| formula | symmetry | case | functional | remark | log10 of the vacancies per host atom needed to trap half of the Cl (100 °C) | log10 of the vacancies per host atom needed to trap half of the Cl (400 °C) | log10 of the vacancies per host atom needed to trap half of the Cl (800 °C) |
|---|---|---|---|---|---|---|---|
| orthorhombic molybdenum mononitride | Pnma | chlorine trapped by the nitrogen vacancy | DFT (r2SCAN) | not checked against measurements; the small cell strains the interstitial, raising its energy | -56.8 | -31.5 | -19.7 |